First-principles data

[r2SCAN+rVV10] orthorhombic LiCaAs (#62): magnetic moment per atom = 0.00 μ_B/atom
[r2SCAN] trigonal MgTiMoO6 (#149): magnetic moment per atom = 0.00 μ_B/atom
[r2SCAN] orthorhombic HfNbBC (#63): magnetic moment per atom = 0.00 μ_B/atom
[r2SCAN] Ca4YO4N (I4/m): magnetic moment per atom = 0.00 μ_B/atom
[r2SCANh] monoclinic CaBe8N6 (#12): magnetic moment per atom = 0.00 μ_B/atom
[r2SCAN] tetragonal Ti2SiSeS (#129): magnetic moment per atom = 0.00 μ_B/atom
[r2SCAN] monoclinic CaLaInSnO6 (#7): magnetic moment per atom = 0.00 μ_B/atom
[r2SCANh] BiCu23GaAs7S32 (Cm): magnetic moment per atom = 0.00 μ_B/atom
[r2SCAN] orthorhombic Cs2Rh4SiAs3 (#38): magnetic moment per atom = 0.00 μ_B/atom
[r2SCAN] WSb2O6 (P42/mnm): magnetic moment per atom = 0.00 μ_B/atom
[r2SCAN] CsSi27Sb3 (Pmma): magnetic moment per atom = 0.00 μ_B/atom
[r2SCAN] hexagonal Sc8Pt24B (#186): magnetic moment per atom = 0.00 μ_B/atom
[r2SCAN] tetragonal Sc2WO6 (#136): magnetic moment per atom = 0.00 μ_B/atom
[r2SCAN] orthorhombic Ti3BO (#31): magnetic moment per atom = 0.00 μ_B/atom
[r2SCAN] orthorhombic HfSiO (#63): magnetic moment per atom = 0.00 μ_B/atom
[r2SCAN] triclinic Lu8Si4O19(O2) (#1): magnetic moment per atom = 0.00 μ_B/atom